Calculated properties

HSE06 on r2SCAN+rVV10 geometries predicts that an m-Hf0.5Zr0.5O2 (110) slab in vacuum (P21/c, 4 cation layers) (Hf and Zr in alternate planes, bare) (remark: not checked against measurements; the k-mesh can miss a band edge) has a χ (bulk CBM, two-surface average) of 1.46 eV.
r2SCAN on r2SCAN+rVV10 geometries gives an O atom (in CHNO; bonded to C; accepting 2 H bonds from O) of reacted HNCO (turned into CH2NO2 (with OH from the slab, on Si)) on α-cristobalite SiO2(101) surface with 4.9 single silanol groups per nm² (coverage 0.61 per nm²) (remark: other products may be lower) a Bader atomic charge q(O) in the electronic ground state of -1.24 e, a final-state partial charge on O from Bader analysis, including the charge of the core hole of -0.69 e and an adsorbate Bader electron gain in the core-hole state (overstates charge transfer) of 0.30.
DD-RSH-CAM gives Mo on Sn's site in α-SnO [P4/nmm] (remark: an unsure finite-size correction; less sure for a partly filled d or f shell; a charge may not be stable; the host's gap may be too wide; this method missed its lab check) a transition level ε(+1/0) measured from the VBM of 0.05 eV and a transition level ε(+1/0) measured down from the CBM of 0.45 eV.
transition-state theory on rev-vdW-DF2//r2SCAN+rVV10 gives the reaction Hf(OtBu)4 → C16H35HfO4* + H* (by C-H scission; Hf(OtBu)4 = tetrakis(tert-butoxo)hafnium) on clean W(110) (1.48 nm² cell, gas at 10 Pa) (remark: this method missed its lab check on sticking probabilities) a log10 of the net rate per site in s⁻¹ at 150 °C, for this reaction in the absence of competing ones of 4.1, a log10 of the net rate per site in s⁻¹ at 250 °C, for this reaction in the absence of competing ones of 4.0, a log10 of the net rate per site in s⁻¹ at 350 °C, for this reaction in the absence of competing ones of 4.0 and a log10 of the net rate per site in s⁻¹ at 450 °C, for this reaction in the absence of competing ones of 4.0.
LAK with a full core hole on r2SCAN geometries predicts that an O atom (of a hydroxyl; neighbours Ga at 2.04 Å (which has 5 O), In at 2.09 Å (6 O); H at 0.982 Å; 0.98 Å from the defect) at interstitial H (charge +1; as a hydroxyl; nearest metals In at 2.7 Å, Ga at 2.7 Å, In at 2.7 Å, Ga at 2.8 Å and In at 2.9 Å) in a-In-Ga-O (cation ratio In:Ga = 1:1) (1 eV broadening, energy scale calibrated to ZnO's measured peak) (remark: not checked against measurements; a learned potential made the glass; includes a lasting rearrangement of the glass) has an absolute height of the 1st of 2 peaks in the oxygen K-edge absorption spectrum of 0.97 Mb and an oxygen K-edge photoabsorption cross section at peak 2 of 2 of 1.19 Mb.
scalar-relativistic r2SCAN predicts that an isolated pair of neutral Mn and Ta atoms (lowest electronic state found) has an excitation energy from the lowest to the next electron configuration found at 0.8 Å of 0.71 eV, an excitation energy from the lowest to the next electron configuration found at 0.9 Å of 0.92 eV, an excitation energy from the lowest to the next electron configuration found at 1 Å of 0.91 eV, an excitation energy from the lowest to the next electron configuration found at 1.1 Å of 0.83 eV, an excitation energy from the lowest to the next electron configuration found at 1.2 Å of 0.79 eV and an excitation energy from the lowest to the next electron configuration found at 1.3 Å of 0.83 eV.
binary-encounter-Bethe (BEB) theory on Hartree-Fock orbitals with an ωB97M-V threshold predicts that gaseous MoCpH (name: (cyclopentadienyl)hydridomolybdenum) (remark: not checked against measurements; Hartree-Fock's electronic state may differ from DFT's; a ground state's spin is unsure) has a total electron-impact ionization cross section at 50 eV of 16.1 Å², a total electron-impact ionization cross section at 70 eV of 16.8 Å², a total electron-impact ionization cross section at 100 eV of 16.2 Å², a total electron-impact ionization cross section at 200 eV of 12.7 Å², a total electron-impact ionization cross section at 500 eV of 7.45 Å² and a total electron-impact ionization cross section at 1000 eV of 4.51 Å².
RPBE//rev-vdW-DF2 gives the reaction Ni(acac)2* → Ni(CH3C(O)CC(CH3)O)(acac)* + H* on Al/Ni-terminated NiAl(110) precovered with 1.2 acac per nm² (1.64 nm² cell, acac: acetylacetonate) (remark: the reactant is unbound in this method, so this means little) an activation energy from the adsorbed reactant of 1.71 eV.